When (tert-butylimido)tris(dimethylamido)tantalum adsorbed on a full inhibitor layer of (dimethylamino)trimethylsilane (bound by SiMe3(NMe2) + H* → SiC3H9* + C2H7N; 0.7 per nm²) on methylated amorphous SiO2 (a model of SiOCH), with 2.8 Si-CH3 and 1.4 OH per nm² (1.45 nm² cell, gas at 10 Pa) is calculated with transition-state theory on ωB97M-V//r²SCAN+rVV10 (remark: not checked against measurements; one patch of a glass that a learned potential made; the slab may have a lower form; with estimated vibrations), the log10 θ_eq of the intact molecule at 250 °C, neglecting reactions is -6.5.

When Hf(NO3)4 adsorbed on a full inhibitor layer of acetylacetone (enol) (bound by Hacac → C5H7O2* + ½ H2; 2.5 per nm²) on Ru(0001) (clean surface) (at a gas pressure of 10 Pa, in a 1.57 nm² simulation cell) is calculated with transition-state theory on r²SCAN+rVV10 (remark: not checked against measurements; it binds more strongly between the inhibitors; the adsorbed precursor is ionized, so this holds only at about one per cell; with estimated vibrations), the log10 θ_eq of the intact molecule at 250 °C, neglecting reactions is -4.8.

When MoO2Cl2 adsorbed on a full inhibitor layer of CF3C2H4SH (bound by CF3C2H4SH + NH2* → C3H4SF3* + NH3; 3.4 per nm²) on a-Si3N4 with an areal density of 4.3 per nm² for NH2 and 4.3 per nm² for NH (at a gas pressure of 10 Pa, in a 1.16 nm² simulation cell) is calculated with transition-state theory on HSE06-D3(BJ)//r²SCAN+rVV10 (remark: not checked against measurements; one patch of a glass that a learned potential made; the slab has a lower form; with estimated vibrations), the log10 θ_eq of the intact molecule at 400 °C, neglecting reactions is -9.4.

We ran transition-state theory on rev-vdW-DF2//r²SCAN+rVV10 on tetrakis(tert-butoxo)hafnium adsorbed on native oxide of molybdenum, modeled as amorphous MoO3 with 4.1 OH per nm² (at a gas pressure of 10 Pa, in a 1.46 nm² simulation cell) (remark: not checked against measurements; one patch of a glass that a learned potential made) and found that its log10 θ_eq of the intact molecule at 250 °C, neglecting reactions is -9.4.

When hexafluoroacetylacetone (enol) adsorbed on Mo(110) (clean surface) (at a gas pressure of 10 Pa, in a 1.12 nm² simulation cell) is calculated with transition-state theory on r²SCAN+rVV10, the log10 θ_eq of the intact molecule at 250 °C, neglecting reactions is 0.0.

We ran transition-state theory on rev-vdW-DF2//r²SCAN+rVV10 on ZrCl4 adsorbed on a full inhibitor layer of aniline (bound by aniline → C6H6N* + ½ H2; 2.0 per nm²) on W(110) (clean surface) (at a gas pressure of 10 Pa, in a 1.48 nm² simulation cell) (remark: not checked against measurements; the reference layer relaxed to a lower form; with estimated vibrations) and found that its log10 θ_eq of the intact molecule at 250 °C, neglecting reactions is 0.0.

We ran transition-state theory on r²SCAN+rVV10 on TiCl4 adsorbed on a full inhibitor layer of butanethiol (bound by BuSH + OH* → C4H9S* + H2O; 2.7 per nm²) on non-crystalline TiO2 with 4.1 surface OH groups per square nanometer (at a gas pressure of 10 Pa, in a 1.46 nm² simulation cell) (remark: not checked against measurements; one patch of a glass that a learned potential made; with estimated vibrations) and found that its log10 θ_eq of the intact molecule at 250 °C, neglecting reactions is 0.0.

We ran transition-state theory on optB88-vdW//r²SCAN+rVV10 on HfI4 adsorbed on a full inhibitor layer of aniline (bound by aniline + OH* → C6H6N* + H2O; 4.2 per nm²), less one molecule per cell, on non-crystalline HfO2 with 6.7 surface OH groups per square nanometer (at a gas pressure of 10 Pa, in a 1.19 nm² simulation cell) (remark: not checked against measurements; one patch of a glass that a learned potential made; with estimated vibrations) and found that its log10 θ_eq of the intact molecule at 250 °C, neglecting reactions is -6.5.

When MoO2Cl2 adsorbed on a full inhibitor layer of pyridine (bound by pyridine → pyridine*; 0.9 per nm²) on amorphous Al2O3 with 7.2 OH per nm² (1.11 nm² cell, gas at 10 Pa) is calculated with transition-state theory on rev-vdW-DF2//r²SCAN+rVV10 (remark: not checked against measurements; one patch of a glass that a learned potential made; the slab has a lower form; with estimated vibrations), the log10 θ_eq of the intact molecule at 400 °C, neglecting reactions is -3.1.

We ran transition-state theory on HSE06-D3(BJ)//r²SCAN+rVV10 on HfI4 adsorbed on non-crystalline Ta2O5 with 4.7 surface OH groups per square nanometer (at a gas pressure of 10 Pa, in a 1.27 nm² simulation cell) (remark: not checked against measurements; includes a surface proton's move; one patch of a glass that a learned potential made; the slab has a lower form) and found that its log10 θ_eq of the intact molecule at 250 °C, neglecting reactions is 0.0.

When bis(tert-butylimido)bis(dimethylamido)molybdenum adsorbed on a full inhibitor layer of trimethoxy(propyl)silane (bound by Si(nPr)(OMe)3 → SiC5H13O2* + CH3O*; 1.7 per nm²), less one molecule per cell, on pristine (100) surface of TiN (at a gas pressure of 10 Pa, in a 1.78 nm² simulation cell) is calculated with transition-state theory on r²SCAN+rVV10 (remark: not checked against measurements; with estimated vibrations), the log10 θ_eq of the intact molecule at 250 °C, neglecting reactions is -7.7.

When tricarbonyl(2,3-dimethylbutadiene)ruthenium adsorbed on a full inhibitor layer of 3-hexyne (bound by hexyne → C6H9* + ½ H2; 2.7 per nm²) on Cu(111) (clean surface) (at a gas pressure of 10 Pa, in a 1.48 nm² simulation cell) is calculated with transition-state theory on rev-vdW-DF2//r²SCAN+rVV10 (remark: not checked against measurements; with estimated vibrations), the log10 θ_eq of the intact molecule at 250 °C, neglecting reactions is -10.4.

When butanethiol adsorbed on Si0.5Ge0.5(100)-(2×1), with one H on each dimer atom (1.22 nm² cell, gas at 10 Pa) is calculated with transition-state theory on ωB97M-V//r²SCAN+rVV10 (remark: not checked against measurements; one random arrangement of the alloy), the log10 θ_eq of the intact molecule at 250 °C, neglecting reactions is -8.6.